We ran GGA-PBEsol on a N_S center (site 3 of 3) in triclinic TeS [P1, #1] (on 1 of 12 sublattice sites) (remark: doubtful) and found that its net spin magnetic moment per cell is 0.205 Bohr magnetons and its maximum spin magnetic moment on a single atom is 0.034 Bohr magnetons. When a V_S^{0} center (site 6 of 7) in monoclinic WMo3S7Se [Cm, #8] (24 atoms per supercell, pure elements as reference) is calculated with r²SCAN+D3(BJ), the ΔEf is 3.6 eV. We ran PET-OMat-S (machine-learned potential) on orthorhombic FePtCu [Imm2, #44] and found that its volume is 13 A^3/atom. We ran rVV10 on a sheet of In2S3 [Cm] (3 layers) and found that its cleavage energy is 0.4 J m-2. When a two-dimensional crystal of monoclinic Hf2VS4Te2 [C2/m, #12] (2-layer slab) is calculated with rVV10, the spin polarization around the Fermi energy is 77.81 % and the maximum spin magnetic moment on a single atom is 1.420 Bohr magnetons. We ran r²SCAN on a Ga_Hf center in tetragonal Hf2Si [I4/mcm, #140] (on 1 of 16 sublattice sites) and found that its electronic DOS in a window of about ±0.4 eV centered on the Fermi energy is 0.464 states/eV per atom. When a (010)-oriented surface of monoclinic CsMgInAs2 [C2/m, #12] (8.8 Å slab) is calculated with MS0, the CBM depth below vacuum is 2.8 eV. We ran GGA-PBEsol on rhombohedral ordered InAs0.2Sb0.8 [R-3m, #166] and found that its softest optical mode frequency at q = 0 (negative if unstable) is 38.05 cm⁻¹.